HSE06-D3(BJ)//r2SCAN+rVV10 with a ωB97M-V cluster correction predicts that the etch step (*Si)Ge(OH)3 + HF(g) → *SiH + GeF(OH)3(g) (HF breaking the last Ge-Si back bond) on Si(111) surface with each topmost Si atom bonded to one H atom (supercell cross-section 1.15 nm²) (remark: not checked against measurements) has an initial-state adsorption energy Ead (negative for binding) of -0.54 eV, a reaction energy ΔEr (free reactants → free products) of 0.01 eV, an energy of the adsorbed products relative to the separated reactants of -0.28 eV and a desorption energy of the gas-phase product of 0.29 eV.
ωB97M-V//r2SCAN+rVV10 predicts that the reaction Ge-H* + ZnEt2 → Ge-ZnEt* + C2H6 (ligand exchange on a hydrogen-ended surface) on Ge(100)-(2×1), with one H on each dimer atom (1.28 nm² cell) (remark: not checked against measurements) has a pre-reaction adsorption energy, negative when bound of -0.61 eV, a net reaction energy including product desorption, from separated reactants to separated products of -1.26 eV, a reaction energy ΔE, separated reactants → adsorbed products (before desorption) of -1.53 eV and an E_des of the gaseous product of 0.27 eV.
HSE06-D3(BJ)//r2SCAN+rVV10 with a ωB97M-V cluster correction predicts that the reaction O-H* + GeCl4 → O-GeCl3* + HCl (first ligand exchange) on α-cristobalite SiO2(101) slab with 4.9 single Si–OH groups per square nanometer of surface (slab area 1.63 nm² per cell) (remark: not checked against measurements) has a reactant Ead (negative for exothermic adsorption) of -0.50 eV, a reaction energy after byproduct desorption, relative to the separated reactants of -0.14 eV, a ΔE (separated reactants → adsorbed products, before desorption) of -0.56 eV and a desorption energy E_des of the gaseous product of 0.42 eV.
RPBE//r2SCAN+rVV10 gives the reaction Si3H8(g) + H* → Si2H5* + SiH4(g) (exchange with a surface group; the molecule's Si atom gives one of its own H atoms to the leaving group, and takes the surface's) at a surface Ge atom next to Ge on H-terminated Si(001)-(2×1) (periodic surface cell, 2.36 nm²) (remark: not checked against measurements) a pre-reaction adsorption energy, negative when bound of 0.45 eV, a net reaction energy including product desorption, from separated reactants to separated products of -0.05 eV, a reaction energy ΔE, separated reactants → adsorbed products (before desorption) of 0.13 eV and an E_des of the gaseous product of -0.18 eV.
rev-vdW-DF2//r2SCAN+rVV10 gives the reaction O-H* + SiMe3(NEt2) → O-SiMe3* + HNEt2 (first ligand exchange) on hydroxylated monoclinic HfO2(-111), with 2.3 terminal OH and 2.3 bridging OH per nm² (1.31 nm² cell) (remark: not checked against measurements) a pre-reaction adsorption energy, negative when bound of -0.86 eV, a net reaction energy including product desorption, from separated reactants to separated products of -0.77 eV, a ΔE_rxn from the separated reactants to the separated products, at the most favourable site found of -1.00 eV, a reaction energy ΔE, separated reactants → adsorbed products (before desorption) of -0.98 eV and an E_des of the gaseous product of 0.21 eV.
rev-vdW-DF2//r2SCAN+rVV10 gives the etch step (*N)2(*NH)Si(SH) + HF(g) → (*N)2SiF(SH) + *NH2 (HF breaking the Si-N back bond (to *NH)) on NH2/NH-terminated β-Si3N4(0001) (6.0 NH2/nm², 6.0 NH/nm²) (supercell cross-section 1.50 nm²) (remark: not checked against measurements) an initial-state adsorption energy Ead (negative for binding) of -0.69 eV and an energy change on forming the product from the separated reactants of 1.35 eV.